According to HSE, a hydrogen–chlorine defect pair (H_i–Cl_O) in α-Al2O3 (No. 167) (defect charge +1, electron spin 1/2, point symmetry ~C1) (remark: this charge is never the stable one) has a spin population summed over all Al atoms of 0.02 electrons, a spin population summed over all Cl atoms of 0.00 electrons, a spin population summed over all H atoms of 0.64 electrons and a spin population summed over all O atoms of 0.34 electrons.